According to PBEsol ΔSCF on r²SCAN geometries, lithium in an interstitial position next to nitrogen incorporated on the oxygen sublattice (Li<sub>i</sub>–N<sub>O</sub>) in quartz (O<sub>2</sub>Si) (P3<sub>2</sub>21, No. 154) (charge 0, atom: N with 2 Si at 1.63 Å and 1 Li at 1.93 Å, part of the defect) (remark: such values missed their lab check) has a N 1s core-level binding energy shift relative to substitutional N on the O site in charge state -1 of 1.48 eV.
According to r²SCAN+rVV10, layered hexagonal ZnO doped with 16.7 cat% Mg, held flat (wz (0001) in-plane lattice, ε<sub>∥</sub> = -3%, 1 SQS, Zn<sub>40</sub>Mg<sub>8</sub>O<sub>48</sub>) (remark: not checked against measurements) has a relative energy (wurtzite film = 0) of 379.3 meV per formula unit.
At the r²SCAN-D4//ωB97X-D3(BJ) level, the gas-phase bond fission of MoH<sub>2</sub>F yielding MoHF + H (remark: not checked against measurements) shows a dissociation energy at 0 K of 2.57 eV.
At the transition-state theory on rev-vdW-DF2//r²SCAN+rVV10 level, the reaction O-H* + HfCp(NMe2)3 → O-Hf(C5H5)(NMe2)2* + HNMe2 (HfCp(NMe2)3 = (cyclopentadienyl)tris(dimethylamido)hafnium) at a full inhibitor layer of hexanethiol (bound by HexSH + OH* → C6H13S* + H2O; 4.2 per nm²), less one molecule per cell, on amorphous HfO<sub>2</sub> surface bearing 6.7 OH groups per nm² (surface cell area 1.19 nm², p = 10 Pa) (remark: not checked against measurements; a surface atom is drawn up, over an unknown barrier; an unconfirmed saddle; one patch of a glass that a learned potential made; with estimated vibrations) shows a base-10 logarithm of the unimolecular rate constant from the adsorbed state in s⁻¹ at 250 °C of -9.8.